First-principles data

Compound; System; Method; Average effective coordination number of W; Mean bond length around W [Å]; Average effective coordination number of O; Mean bond length around O [Å]
monoclinic Hf0.5Zr0.5O2, space group P21/c, with Sr on 6.25% and W on 6.25% of cation sites; fully relaxed Hf14Zr14Sr2W2O64 supercell, one special quasi-random structure; r2SCAN+rVV10; 6.2; 1.968; 3.2; 2.122